Relaxed structures from a DFT study of a Si vacancy near the interface of nitrided SiO2 on the polar faces of 4H-SiC

They can include metastable forms and reference structures, such as a clean host or a free molecule. Learned potentials proposed many of the starting structures, and made any amorphous part.

A periodic cell (C83H3N13O62Si121, charge -1, net moment 1 μB), relaxed in r2SCAN:
282
Lattice="11.0972 0 0 -0.4268 11.089 0 -0.4669 -0.38 26.8402" pbc="T T T"
C 7.985 0.706 0.539
C 2.024 2.063 0.712
C 3.285 7.293 0.692
C 0.207 7.953 0.683
C 10.127 2.944 0.793
C 6.338 6.521 0.754
N 5.003 1.382 0.916
C 1.213 5.063 0.859
N 8.373 8.79 0.882
N 5.404 9.57 0.861
N 2.448 10.254 0.936
N 10.541 10.975 0.892
N 7.091 3.613 0.964
N 4.191 4.289 0.967
N 9.248 5.83 1
Si 9.727 1.139 1.307
Si 6.678 1.907 1.347
Si 5.025 7.858 1.283
Si 1.993 8.555 1.332
Si 10.044 9.293 1.295
Si 7.102 10.011 1.254
Si 1.575 0.328 1.36
Si 3.756 2.593 1.361
Si 0.761 3.337 1.424
Si 8.773 4.141 1.429
Si 5.839 4.782 1.435
Si 2.942 5.519 1.425
Si 8.046 7.081 1.404
Si 4.137 10.762 1.361
Si -0.16 6.255 1.463
C 1.576 0.382 3.243
C 9.681 1.138 3.207
C 6.708 1.861 3.234
C 4.992 7.777 3.196
C 1.991 8.501 3.225
C 10.123 9.243 3.205
C 7.127 10.033 3.18
C 4.141 10.737 3.244
C 3.711 2.596 3.253
C 0.743 3.339 3.287
C 8.827 4.094 3.292
C 5.853 4.834 3.297
C 2.881 5.568 3.289
C -0.121 6.292 3.309
C 7.977 7.062 3.275
Si 8.835 10.491 3.845
Si 6.276 0.145 3.877
Si 3.285 0.873 3.889
Si 0.298 1.608 3.882
Si 8.404 2.359 3.886
Si 5.427 3.095 3.896
Si 2.452 3.834 3.911
Si 10.543 4.567 3.919
Si 7.554 5.334 3.922
Si 4.58 6.067 3.907
Si 1.589 6.789 3.907
Si 9.688 7.542 3.904
Si 6.697 8.302 3.862
Si 3.709 9.01 3.865
Si 0.72 9.742 3.872
C 8.834 10.484 5.747
C 6.277 0.143 5.773
C 3.289 0.877 5.777
C 0.298 1.611 5.767
C 8.408 2.358 5.774
C 5.435 3.099 5.778
C 2.446 3.838 5.788
C 10.542 4.576 5.791
C 7.554 5.33 5.8
C 4.577 6.068 5.793
C 1.584 6.791 5.791
C 9.685 7.538 5.785
C 6.692 8.288 5.768
C 3.709 9.008 5.768
C 0.725 9.739 5.764
Si 1.579 0.374 6.395
Si 9.686 1.117 6.388
Si 6.705 1.865 6.418
Si 3.732 2.605 6.401
Si 0.729 3.343 6.398
Si 8.83 4.09 6.407
Si 5.849 4.829 6.425
Si 2.872 5.565 6.42
Si -0.131 6.307 6.413
Si 7.976 7.055 6.421
Si 4.991 7.79 6.423
Si 2.004 8.513 6.417
Si 10.114 9.258 6.406
Si 7.128 10.004 6.41
Si 4.143 10.736 6.409
C 1.583 0.369 8.279
C 9.685 1.115 8.255
C 6.704 1.868 8.305
C 3.744 2.608 8.264
C 0.726 3.347 8.263
C 8.824 4.095 8.277
C 5.844 4.827 8.311
C 2.874 5.564 8.298
C -0.136 6.313 8.287
C 7.977 7.052 8.311
C 4.988 7.786 8.313
C 2 8.51 8.302
C 10.117 9.258 8.286
C 7.127 10.001 8.303
C 4.144 10.736 8.294
Si -0.126 -0.104 8.922
Si 7.989 0.638 8.941
Si 4.992 1.371 8.944
Si 2.035 2.096 8.855
Si 10.094 2.842 8.865
Si 7.128 3.598 8.94
Si 1.158 5.094 8.899
Si 9.264 5.811 8.937
Si 8.415 8.78 8.949
Si 2.434 10.235 8.94
Si 4.139 4.325 8.957
Si 6.268 6.554 8.951
Si 3.28 7.286 8.965
Si 0.29 8.03 8.953
Si 5.417 9.507 8.957
C 2.099 2.264 10.65
C 10.082 2.848 10.713
C 10.817 -0.144 10.757
C 7.984 0.648 10.836
C 4.991 1.374 10.843
C 7.135 3.605 10.833
C 1.153 5.118 10.762
C 9.265 5.808 10.836
C 6.27 6.553 10.845
C 8.414 8.777 10.843
C 2.557 10.101 10.784
C 4.149 4.33 10.867
C 3.273 7.27 10.871
C 0.275 8.021 10.861
C 5.418 9.497 10.86
Si 0.721 3.334 11.174
Si 8.863 4.071 11.444
Si 7.985 7.053 11.448
Si 9.728 1.16 11.456
Si 6.697 1.881 11.454
Si 3.696 2.586 11.5
Si 5.861 4.829 11.486
Si 2.839 5.538 11.499
Si -0.129 6.287 11.498
Si 4.979 7.763 11.503
Si 1.963 8.504 11.519
Si 10.136 9.288 11.504
Si 7.128 10.011 11.467
Si 4.131 10.75 11.502
C 0.735 3.31 12.896
C 9.732 1.179 13.342
C 6.684 1.891 13.325
C 7.995 7.061 13.315
C 3.68 2.609 13.411
C 8.899 4.057 13.362
C 5.899 4.837 13.397
C 2.821 5.511 13.433
C -0.135 6.258 13.446
C 4.964 7.732 13.425
C 1.954 8.499 13.403
C 10.118 9.314 13.412
C 7.114 10.019 13.356
C 4.122 10.726 13.395
C 1.563 0.435 13.886
Si 0.384 1.815 13.944
Si 8.418 2.362 13.931
Si 2.204 3.743 13.911
Si -0.369 4.383 13.911
Si 7.656 5.332 13.931
Si 6.254 0.166 13.967
Si 5.418 3.131 14.001
Si 9.677 7.588 13.973
Si 6.696 8.273 13.979
Si 3.671 8.991 13.952
Si 8.821 10.562 13.951
Si 3.291 0.888 14.1
Si 4.547 5.971 14.057
Si 1.558 6.733 14.092
Si 0.716 9.787 14.139
C 0.72 3.365 15.212
H 6.708 8.264 15.461
O 8.418 2.201 15.577
O 7.929 5.442 15.554
O 3.484 8.908 15.581
O 8.594 10.739 15.596
N 6.35 0.416 15.715
O 3.719 0.995 15.71
O 4.556 5.689 15.704
N 9.501 7.75 15.693
N 5.427 3.125 15.768
N 1.626 6.749 15.883
N 0.732 9.356 15.887
Si 7.971 0.759 16.2
Si 5.132 1.489 16.328
H 0.71 3.364 16.302
Si 2.132 8.39 16.319
Si 8.977 6.297 16.443
Si 5.017 4.504 16.733
O 10.334 5.41 16.735
Si -0.622 8.727 16.741
Si 0.601 6.211 17.19
O 6.109 5.175 17.744
O 7.968 0.872 17.786
O 3.912 3.929 17.826
O 8.225 6.754 17.774
O 0.014 7.626 17.774
O 2.614 8.343 17.847
O 9.739 9.638 17.871
O 5.005 1.558 17.955
Si 6.873 6.349 18.537
O 1.158 5.612 18.624
O 5.965 7.683 18.697
O 0.296 0.62 18.818
Si 4.022 2.595 18.751
O 2.555 1.946 18.945
Si 10.013 10.453 19.228
Si 7.64 0.393 19.28
O 6.048 10.344 19.333
Si 2.483 8.816 19.365
O 2.079 10.382 19.362
Si 1.744 0.709 19.545
Si 5.548 8.843 19.746
O 9.021 -0.22 19.821
O 7.425 5.817 19.957
Si 0.683 6.356 20.023
O 3.961 8.776 20.016
O 7.405 1.738 20.146
O 10.139 6.213 20.132
O 1.448 7.808 20.117
O 4.607 2.843 20.234
O -0.374 9.793 20.572
Si 8.8 5.524 20.759
O 8.922 3.895 20.876
O 6.246 8.448 21.146
O 1.44 0.848 21.15
Si 7.914 2.711 21.347
O 1.184 5.627 21.394
Si 5.12 2.626 21.743
Si 0.219 10.673 21.821
O 6.544 3.384 21.918
O 5.424 1.077 22.145
O 8.572 6.142 22.228
O 7.605 10.423 22.173
O 8.649 1.838 22.504
Si 6.61 9.206 22.507
O 10.539 0.061 22.767
O 3.983 3.123 22.765
O 1.266 9.907 22.798
Si 8.982 0.333 23.003
Si 1.286 5.778 22.993
O 5.306 9.812 23.24
O 2.338 6.922 23.437
Si 5.279 0.241 23.524
Si 7.725 6.611 23.497
O 7.328 8.164 23.467
O 1.826 4.376 23.564
O 6.392 5.704 23.665
O -0.105 6.13 23.729
O 3.721 0.228 23.875
Si 3.181 3.665 24.047
Si 2.036 10.361 24.156
O 8.638 0.017 24.573
O 4.583 7.321 24.678
O 6.148 0.868 24.761
O 4.196 4.684 24.788
Si 5.292 5.867 24.827
O 8.63 6.533 24.814
Si 2.986 7.524 24.782
O 2.57 9.059 24.927
O 1.503 0.133 25.121
O 2.648 2.533 25.072
Si 10.123 6.053 25.093
O -0.055 2.161 25.203
O 8.268 2.372 25.342
Si 7.605 0.867 25.508
O 9.982 4.469 25.453
Si 1.42 1.653 25.681
Si 9.733 2.913 25.818
O 2.528 6.703 26.113
O -0.288 7.15 26.111
O 6.128 5.878 26.202
H 0.793 4.688 26.609

A periodic cell (C83H3N13O62Si121, net moment 2 μB), relaxed in r2SCAN:
282
Lattice="11.0972 0 0 -0.4268 11.089 0 -0.4669 -0.38 26.8402" pbc="T T T"
C 7.983 0.705 0.539
C 2.022 2.062 0.712
C 3.283 7.292 0.692
C 0.206 7.953 0.683
C 10.126 2.944 0.792
C 6.338 6.521 0.753
N 5.001 1.381 0.917
C 1.212 5.062 0.859
N 8.371 8.79 0.883
N 5.402 9.57 0.862
N 2.446 10.253 0.937
N 10.54 10.975 0.893
N 7.09 3.613 0.964
N 4.189 4.288 0.969
N 9.246 5.829 1.001
Si 7.1 10.011 1.25
Si 9.725 1.139 1.303
Si 6.677 1.907 1.343
Si 5.024 7.857 1.278
Si 1.991 8.555 1.329
Si 10.043 9.293 1.291
Si 1.573 0.327 1.356
Si 3.754 2.592 1.357
Si 0.76 3.337 1.421
Si 8.772 4.141 1.425
Si 5.838 4.782 1.431
Si 2.941 5.519 1.423
Si 8.045 7.081 1.401
Si 4.136 10.762 1.357
Si -0.161 6.254 1.46
C 1.574 0.382 3.244
C 9.679 1.138 3.207
C 6.706 1.86 3.234
C 4.99 7.777 3.196
C 1.989 8.501 3.226
C 10.121 9.243 3.205
C 7.125 10.033 3.18
C 4.139 10.737 3.244
C 3.71 2.595 3.254
C 0.741 3.339 3.287
C 8.826 4.093 3.291
C 5.852 4.834 3.297
C 2.879 5.568 3.289
C -0.123 6.292 3.31
C 7.976 7.062 3.275
Si 8.833 10.491 3.84
Si 6.274 0.145 3.872
Si 3.283 0.873 3.884
Si 0.296 1.608 3.877
Si 8.402 2.358 3.881
Si 5.425 3.094 3.891
Si 2.45 3.834 3.906
Si 10.541 4.567 3.914
Si 7.552 5.333 3.917
Si 4.579 6.067 3.903
Si 1.587 6.789 3.903
Si 9.686 7.541 3.899
Si 6.695 8.302 3.857
Si 3.707 9.01 3.86
Si 0.718 9.742 3.867
C 8.831 10.483 5.747
C 6.274 0.143 5.775
C 3.286 0.877 5.779
C 0.295 1.611 5.768
C 8.406 2.357 5.774
C 5.434 3.099 5.777
C 2.445 3.839 5.789
C 10.541 4.575 5.791
C 7.552 5.33 5.799
C 4.575 6.068 5.793
C 1.583 6.792 5.793
C 9.683 7.537 5.784
C 6.69 8.287 5.769
C 3.707 9.008 5.769
C 0.722 9.74 5.765
Si 1.576 0.375 6.386
Si 9.683 1.117 6.38
Si 6.704 1.865 6.411
Si 3.731 2.606 6.393
Si 0.728 3.343 6.391
Si 8.828 4.089 6.401
Si 5.848 4.829 6.418
Si 2.871 5.566 6.415
Si -0.133 6.307 6.406
Si 7.974 7.054 6.414
Si 4.989 7.79 6.417
Si 2.002 8.514 6.412
Si 10.111 9.257 6.397
Si 7.125 10.004 6.404
Si 4.14 10.735 6.403
C 1.579 0.371 8.28
C 9.682 1.114 8.254
C 6.703 1.868 8.305
C 3.744 2.61 8.264
C 0.725 3.347 8.264
C 8.823 4.094 8.276
C 5.843 4.828 8.31
C 2.872 5.565 8.299
C -0.138 6.311 8.287
C 7.975 7.05 8.31
C 4.986 7.786 8.314
C 1.997 8.513 8.307
C 10.113 9.255 8.284
C 7.123 10 8.303
C 4.139 10.737 8.299
Si 2.037 2.098 8.842
Si -0.132 -0.108 8.905
Si 7.986 0.636 8.933
Si 4.993 1.372 8.936
Si 10.092 2.842 8.858
Si 7.127 3.598 8.934
Si 4.14 4.327 8.949
Si 1.156 5.095 8.893
Si 9.261 5.81 8.93
Si 6.266 6.554 8.945
Si 0.286 8.027 8.944
Si 8.41 8.777 8.94
Si 2.428 10.239 8.936
Si 3.279 7.287 8.958
Si 5.413 9.506 8.951
C 2.108 2.268 10.644
C 10.085 2.846 10.713
C 10.38 10.934 10.749
C 7.987 0.645 10.836
C 4.997 1.376 10.843
C 7.135 3.605 10.833
C 1.151 5.114 10.764
C 9.263 5.807 10.835
C 6.266 6.554 10.845
C 8.407 8.776 10.841
C 2.534 10.122 10.8
C 4.149 4.334 10.866
C 3.269 7.276 10.872
C 0.271 8.015 10.86
C 5.409 9.499 10.861
Si 0.721 3.335 11.168
Si 8.861 4.071 11.438
Si 7.981 7.049 11.445
Si 9.723 1.164 11.45
Si 6.702 1.883 11.452
Si 3.71 2.592 11.491
Si 5.863 4.83 11.483
Si 2.837 5.54 11.497
Si -0.133 6.281 11.493
Si 4.976 7.763 11.502
Si 1.956 8.5 11.515
Si 10.126 9.273 11.495
Si 7.123 10.01 11.466
Si 4.132 10.758 11.5
C 0.747 3.294 12.897
C 9.734 1.174 13.344
C 6.687 1.889 13.325
C 7.994 7.06 13.313
C 3.683 2.604 13.411
C 8.901 4.054 13.36
C 5.9 4.836 13.398
C 2.821 5.506 13.435
C -0.133 6.251 13.447
C 4.962 7.731 13.427
C 1.955 8.496 13.401
C 10.12 9.312 13.408
C 7.113 10.016 13.357
C 4.122 10.726 13.397
Si 8.414 2.362 13.935
Si 2.212 3.74 13.911
Si -0.376 4.385 13.904
Si 7.657 5.331 13.933
Si 6.263 0.168 13.973
C 1.565 0.436 13.997
Si 0.343 1.841 13.973
Si 5.431 3.134 14.009
Si 9.673 7.579 13.975
Si 6.696 8.269 13.984
Si 3.675 8.986 13.956
Si 8.815 10.556 13.956
Si 3.35 0.902 14.125
Si 4.549 5.968 14.062
Si 1.559 6.726 14.1
Si 0.705 9.724 14.158
C 0.719 3.357 15.218
H 6.709 8.262 15.465
O 8.427 2.196 15.577
O 7.938 5.441 15.552
O 3.477 8.922 15.582
O 8.598 10.738 15.597
N 6.354 0.418 15.718
O 3.724 0.996 15.73
O 4.552 5.686 15.705
N 9.503 7.754 15.691
N 5.43 3.126 15.771
N 1.627 6.757 15.884
N 0.732 9.364 15.893
Si 7.976 0.757 16.212
Si 5.147 1.496 16.348
H 0.699 3.346 16.307
Si 2.14 8.389 16.334
Si 8.981 6.296 16.446
Si 5.021 4.508 16.744
O 10.346 5.414 16.72
Si -0.634 8.732 16.752
Si 0.604 6.216 17.201
O 6.118 5.184 17.739
O 7.968 0.875 17.792
O 3.916 3.929 17.828
O 8.233 6.755 17.773
O 0.015 7.634 17.77
O 2.617 8.344 17.855
O 9.736 9.649 17.871
O 5.016 1.566 17.967
Si 6.88 6.354 18.545
O 1.16 5.616 18.627
O 5.973 7.689 18.694
O 0.309 0.618 18.809
Si 4.027 2.601 18.768
O 2.563 1.943 18.944
Si 10.019 10.461 19.235
Si 7.643 0.399 19.294
O 6.054 10.347 19.335
Si 2.49 8.818 19.38
O 2.089 10.382 19.362
Si 1.751 0.709 19.551
O 9.029 -0.208 19.824
Si 5.558 8.844 19.753
O 7.433 5.816 19.957
Si 0.687 6.353 20.039
O 3.97 8.773 20.019
O 7.408 1.748 20.149
O 10.145 6.213 20.132
O 1.451 7.807 20.119
O 4.612 2.855 20.243
O -0.366 9.795 20.57
Si 8.805 5.526 20.768
O 8.927 3.899 20.882
O 6.259 8.446 21.147
O 1.442 0.848 21.151
Si 7.918 2.716 21.357
O 1.191 5.622 21.401
Si 5.125 2.633 21.756
Si 0.223 10.672 21.827
O 6.549 3.39 21.926
O 5.426 1.082 22.145
O 8.574 6.152 22.23
O 7.605 10.428 22.171
O 8.654 1.84 22.508
Si 6.613 9.209 22.51
O 10.54 0.059 22.766
O 3.984 3.128 22.772
O 1.271 9.905 22.797
Si 8.984 0.332 23.006
Si 1.29 5.777 23.003
O 5.304 9.813 23.232
O 2.343 6.923 23.439
Si 5.278 0.241 23.523
Si 7.725 6.616 23.502
O 7.331 8.17 23.474
O 1.827 4.375 23.575
O 6.393 5.709 23.664
O -0.104 6.132 23.729
O 3.72 0.23 23.872
Si 3.184 3.666 24.056
Si 2.038 10.36 24.158
O 8.639 0.015 24.574
O 4.586 7.323 24.687
O 6.148 0.865 24.761
O 4.199 4.686 24.795
Si 5.295 5.869 24.829
O 8.631 6.534 24.819
Si 2.988 7.525 24.785
O 2.572 9.06 24.931
O 1.503 0.132 25.121
O 2.652 2.531 25.079
Si 10.123 6.053 25.093
O -0.056 2.16 25.202
O 8.267 2.372 25.342
Si 7.604 0.866 25.506
O 9.982 4.47 25.455
Si 1.42 1.653 25.679
Si 9.732 2.913 25.814
O 2.525 6.703 26.114
O -0.287 7.149 26.113
O 6.134 5.877 26.203
H 0.792 4.688 26.609

A periodic cell (C83H3N13O62Si121, charge -2, net moment 2 μB), relaxed in r2SCAN:
282
Lattice="11.0972 0 0 -0.4268 11.089 0 -0.4669 -0.38 26.8402" pbc="T T T"
C 7.985 0.709 0.538
C 2.024 2.066 0.712
C 3.285 7.295 0.694
C 0.207 7.956 0.684
C 10.127 2.947 0.793
C 6.337 6.525 0.756
N 5.002 1.385 0.914
C 1.213 5.067 0.858
N 8.372 8.793 0.881
N 5.403 9.572 0.86
N 2.448 10.257 0.933
N 10.541 10.978 0.889
N 7.091 3.617 0.961
N 4.191 4.293 0.965
N 9.247 5.833 0.997
Si 9.727 1.141 1.311
Si 5.024 7.861 1.29
Si 1.993 8.558 1.335
Si 10.043 9.296 1.3
Si 7.101 10.012 1.259
Si 1.574 0.33 1.364
Si 6.677 1.911 1.351
Si 3.757 2.596 1.365
Si 0.761 3.341 1.427
Si 8.772 4.145 1.432
Si 5.839 4.785 1.438
Si 2.942 5.522 1.43
Si 8.046 7.084 1.408
Si 4.137 10.765 1.364
Si -0.161 6.259 1.467
C 1.576 0.385 3.241
C 9.68 1.141 3.206
C 6.708 1.864 3.233
C 4.991 7.781 3.198
C 1.991 8.503 3.224
C 10.123 9.246 3.204
C 7.126 10.036 3.18
C 4.141 10.74 3.243
C 3.711 2.599 3.252
C 0.743 3.343 3.285
C 8.827 4.097 3.291
C 5.853 4.838 3.297
C 2.881 5.572 3.289
C -0.122 6.296 3.309
C 7.976 7.065 3.275
Si 6.275 0.148 3.882
Si 3.286 0.876 3.893
Si 0.298 1.612 3.885
Si 8.403 2.362 3.891
Si 5.426 3.098 3.901
Si 2.452 3.837 3.916
Si 10.543 4.571 3.923
Si 7.553 5.337 3.928
Si 4.58 6.071 3.914
Si 1.588 6.793 3.913
Si 9.687 7.545 3.909
Si 6.697 8.306 3.869
Si 3.708 9.014 3.871
Si 0.719 9.745 3.876
Si 8.834 10.495 3.851
C 8.834 10.488 5.747
C 6.277 0.146 5.774
C 3.29 0.88 5.773
C 0.298 1.614 5.763
C 8.407 2.361 5.773
C 5.434 3.103 5.777
C 2.446 3.841 5.788
C 10.542 4.579 5.79
C 7.552 5.334 5.8
C 4.576 6.072 5.794
C 1.584 6.794 5.792
C 9.684 7.542 5.784
C 6.691 8.292 5.77
C 3.708 9.012 5.769
C 0.724 9.741 5.76
Si 1.58 0.376 6.398
Si 9.687 1.122 6.395
Si 6.705 1.868 6.425
Si 3.731 2.606 6.409
Si 0.728 3.344 6.405
Si 8.829 4.093 6.413
Si 5.848 4.831 6.433
Si 2.871 5.568 6.429
Si -0.132 6.311 6.419
Si 7.976 7.059 6.429
Si 4.989 7.794 6.431
Si 2.002 8.518 6.427
Si 10.116 9.263 6.414
Si 7.128 10.008 6.419
Si 4.141 10.74 6.419
C 1.584 0.372 8.263
C 9.686 1.12 8.254
C 6.704 1.871 8.306
C 3.742 2.608 8.264
C 0.724 3.349 8.26
C 8.822 4.099 8.276
C 5.841 4.83 8.313
C 2.873 5.566 8.3
C -0.137 6.316 8.287
C 7.977 7.057 8.312
C 4.987 7.79 8.316
C 1.999 8.516 8.304
C 10.119 9.263 8.286
C 7.127 10.005 8.305
C 4.141 10.739 8.297
Si -0.118 -0.095 8.94
Si 7.994 0.642 8.949
Si 2.031 2.092 8.871
Si 10.095 2.845 8.868
Si 7.127 3.6 8.945
Si 1.156 5.094 8.905
Si 9.263 5.815 8.94
Si 4.989 1.372 8.951
Si 4.135 4.321 8.966
Si 6.267 6.558 8.956
Si 3.276 7.291 8.974
Si 0.291 8.036 8.958
Si 8.42 8.787 8.957
Si 5.413 9.513 8.968
Si 2.426 10.245 8.967
C 2.083 2.234 10.651
C 10.08 2.854 10.711
C 10.85 -0.125 10.754
C 7.985 0.654 10.839
C 4.989 1.374 10.846
C 7.133 3.607 10.834
C 1.148 5.119 10.761
C 9.264 5.812 10.836
C 6.271 6.554 10.846
C 8.421 8.78 10.848
C 2.533 10.126 10.795
C 4.148 4.324 10.871
C 3.271 7.269 10.876
C 0.277 8.025 10.861
C 5.421 9.502 10.866
Si 0.732 3.32 11.168
Si 9.748 1.153 11.444
Si 8.865 4.072 11.441
Si 7.987 7.059 11.447
Si 6.693 1.879 11.453
Si 3.671 2.573 11.493
Si 5.856 4.829 11.483
Si 2.838 5.537 11.496
Si -0.126 6.293 11.492
Si 4.977 7.768 11.501
Si 1.967 8.528 11.514
Si 10.151 9.317 11.493
Si 7.132 10.015 11.467
Si 4.107 10.748 11.501
C 0.737 3.305 12.892
C 9.739 1.18 13.337
C 6.686 1.891 13.326
C 7.998 7.062 13.316
C 3.676 2.603 13.417
C 8.9 4.059 13.359
C 5.898 4.836 13.396
C 2.822 5.51 13.431
C -0.134 6.26 13.44
C 4.967 7.733 13.425
C 1.956 8.502 13.408
C 10.127 9.319 13.413
C 7.12 10.021 13.359
C 4.12 10.726 13.404
C 1.563 0.438 13.946
Si 8.425 2.36 13.922
Si 2.202 3.74 13.908
Si -0.364 4.381 13.902
Si 7.656 5.331 13.925
Si 8.833 10.565 13.946
Si 6.254 0.165 13.963
Si 0.4 1.806 13.951
Si 5.414 3.128 13.993
Si 4.546 5.973 14.049
Si 9.684 7.593 13.965
Si 6.699 8.275 13.976
Si 3.671 8.992 13.953
Si 3.276 0.882 14.122
Si 1.559 6.733 14.082
Si 0.725 9.806 14.15
C 0.721 3.38 15.21
H 6.712 8.263 15.459
O 8.428 2.204 15.573
O 7.921 5.441 15.554
O 3.491 8.89 15.587
O 8.607 10.737 15.598
N 6.365 0.416 15.717
O 3.741 0.998 15.73
O 4.559 5.693 15.703
N 9.507 7.741 15.693
N 5.44 3.129 15.767
N 1.624 6.731 15.883
N 0.739 9.333 15.903
Si 7.986 0.76 16.189
Si 5.154 1.493 16.327
H 0.712 3.393 16.301
Si 2.135 8.37 16.313
Si 8.974 6.291 16.435
Si 5.018 4.503 16.723
O 10.322 5.398 16.747
Si -0.613 8.709 16.744
Si 0.598 6.194 17.183
O 7.986 0.875 17.781
O 3.912 3.928 17.822
O 6.102 5.173 17.75
O 8.223 6.751 17.771
O 0.011 7.605 17.785
O 2.623 8.31 17.846
O 9.743 9.62 17.878
O 5.035 1.568 17.961
Si 6.87 6.349 18.529
O 1.155 5.596 18.625
Si 4.029 2.592 18.739
O 5.963 7.685 18.694
O 0.292 0.618 18.82
O 2.566 1.931 18.933
Si 10.011 10.447 19.224
Si 7.645 0.394 19.266
O 6.05 10.347 19.326
O 2.07 10.366 19.342
Si 2.484 8.804 19.353
Si 1.748 0.699 19.528
Si 5.547 8.847 19.738
O 9.02 -0.224 19.822
O 7.419 5.823 19.957
Si 0.68 6.353 20.012
O 3.96 8.783 20.015
O 7.405 1.735 20.142
O 10.136 6.214 20.134
O 1.452 7.802 20.12
O 4.596 2.845 20.233
O -0.377 9.791 20.575
Si 8.795 5.526 20.752
O 8.917 3.896 20.869
O 1.454 0.84 21.139
O 6.246 8.455 21.14
Si 7.91 2.71 21.339
O 1.176 5.626 21.391
Si 5.115 2.626 21.737
Si 0.223 10.676 21.815
O 6.541 3.383 21.912
O 5.421 1.077 22.142
O 8.569 6.135 22.228
O 7.613 10.422 22.176
O 8.645 1.842 22.501
Si 6.612 9.208 22.501
O 10.544 0.076 22.76
O 3.983 3.123 22.766
O 1.264 9.91 22.799
Si 8.986 0.338 23.001
Si 1.281 5.779 22.988
O 5.31 9.815 23.237
O 2.331 6.925 23.435
Si 5.282 0.243 23.522
Si 7.723 6.608 23.495
O 7.326 8.161 23.46
O 1.825 4.378 23.56
O 6.391 5.701 23.666
O -0.108 6.13 23.729
O 3.724 0.228 23.875
Si 3.179 3.667 24.045
Si 2.036 10.364 24.156
O 8.643 0.022 24.571
O 4.58 7.322 24.663
O 6.153 0.87 24.756
O 4.194 4.687 24.784
Si 5.289 5.87 24.826
O 8.629 6.535 24.812
Si 2.983 7.525 24.78
O 2.569 9.061 24.924
O 1.503 0.138 25.118
O 2.645 2.534 25.068
Si 10.122 6.055 25.095
O -0.056 2.164 25.202
O 8.269 2.374 25.34
Si 7.608 0.868 25.511
O 9.979 4.471 25.45
Si 1.419 1.657 25.685
Si 9.732 2.915 25.821
O 2.532 6.705 26.112
O -0.289 7.154 26.109
O 6.122 5.888 26.201
H 0.794 4.693 26.608
